Computed values

rhombohedral C₃Si [R3m], (11-20) face, 8.5 Å thick layer by LDA (remark: doubtful: it includes the strain energy of another functional's geometry) => γ_surf 2.28 J/m²